formula  space group  system  theory  remark  lattice thermal conductivity perpendicular to the c axis at 300 K [W/m·K]  c-axis lattice thermal conductivity κL at 300 K [W/m·K]
4H-SiC  P63mc  vacancy on C's site, 4H polytype, hexagonal (h) C site, charge +2, no free-carrier scattering, 1e20 defects/cm³  PBEsol (partly with r²SCAN force constants) + T-matrix and Boltzmann transport  the same calculation in r2SCAN missed its lab check on dopants that give free carriers; the defect's scattering is probably a little low; from a small supercell, whose images affect the defect strongly; a lower structure may have been missed; this charge state may not be the stable one  177  157